Simulation summary

Y₄TeSe₂ in R-3m | PET-OMat-S (machine-learned potential) | ΔH_f -1.38 eV per atom
Pt-Cu compound Pt₅Cu₄ in I4/mmm, (1 1 0) surface plane, d_slab = 11.4 Å | WC | work function φ 5.49 eV